Calculated properties

SrLa₃InSe₃ (Pm3̄m) was studied in r²SCAN+rVV10, where its net magnetic moment equals 0.00 μB per atom.
Within DFT (r2SCAN), Ni₅GaP (P4/mmm) is found to have a net magnetic moment of 0.00 μB per atom.